DFT results

We ran r2SCAN+rVV10 on the band of the C-C stretch of CH3 bonded to C (one mode per cell) at the reacting site after the step O-MoCl4* + AlEt3 → O-MoEtCl3* + AlEt2Cl (earlier: MoCl5 binds at O-H and loses Cl as HCl) on hydroxylated α-cristobalite SiO2(101) (single silanols, 4.9 OH/nm²) (lateral cell size 1.6 nm²) (remark: such values missed their lab check in r2SCAN+rVV10; the product may have lower forms) and found that its harmonic wavenumber is 991 1/cm.